- Sr₂PbTiO₆ (No. 99), uniaxial strain ε = +1% along [100]: GLLB-SC orientationally averaged effective hole mass (harmonic average) 1.968 m₀
- ScAl2BP4 (P3m1): r²SCAN orientationally averaged effective hole mass (harmonic average) 0.491 m₀
- ordered Hf₀.₇₅Zr₀.₂₅S₂ (No. 12), uniaxial strain ε = +3% along [001]: GLLB-SC orientationally averaged effective hole mass (harmonic average) 0.730 m₀
- Na₂Hf₃Cl₈ (No. 160), at the lattice parameters of Na₂Ti₃Cl₈: r²SCAN orientationally averaged effective hole mass (harmonic average) 1.715 m₀
- NaCuH2S2 (Pccm): PBE (remark: doubtful) orientationally averaged effective hole mass (harmonic average) 1.538 m₀
- ordered CsCl₀.₆Br₀.₄ (No. 65): PBEsol orientationally averaged effective hole mass (harmonic average) 1.216 m₀, VRH shear modulus G 10.22 GPa, modulus of elasticity (Hill average) 25.61 GPa
- Si₂GeN₄ (No. 11): PBE+D3(BJ) orientationally averaged effective hole mass (harmonic average) 1.141 m₀
- thortveitite-type cadmium pyroarsenate (No. 12): PBE+D3(BJ) orientationally averaged effective hole mass (harmonic average) 1.635 m₀
- zirconium silicate (ZrSiO₄) (No. 18): MS2 orientationally averaged effective hole mass (harmonic average) 1.529 m₀
- calcium selenide (CaSe) (No. 225), at the lattice parameters of PbSe: PBEsol orientationally averaged effective hole mass (harmonic average) 0.402 m₀
- Cs3ZnCl5 (I4/mcm), -1.5% uniaxial strain along [110]: PBEsol (remark: doubtful) orientationally averaged effective hole mass (harmonic average) 2.063 m₀
- LiSbS₂ (No. 166): LDA orientationally averaged effective hole mass (harmonic average) 0.860 m₀